Simulation summary

At the PET-OMat-S (machine-learned potential) level, ordered In$_{0.875}$Al$_{0.125}$N (space group P3m1) shows an average κ$_L$ at 300 K of 39.00 W/mK, a lattice thermal conductivity perpendicular to the c axis at 300 K of 45.03 W/mK, a κ$_L$ along the c axis at 300 K of 26.94 W/mK and a κ$_l$,avg (300 K, no isotope scattering) of 39.26 W/mK.